When CF2 adsorbed on bare rutile-phase TiO2(110) (not dissociated, surface concentration 0.87E14 cm-2) is calculated with rev-vdW-DF2//r²SCAN+rVV10 (remark: not checked against measurements; depends on the slab's thickness), the electronic adsorption energy ΔE_ads, exothermic negative is -1.44 eV. We ran ωB97M-V//r²SCAN+rVV10 on N2O on β-Si3N4(0001) with surface coverages of 6.0 NH2/nm² and 6.0 NH/nm² (not dissociated, surface concentration 0.67E14 cm-2) (remark: not checked against measurements) and found that its electronic adsorption energy ΔE_ads, exothermic negative is -0.27 eV.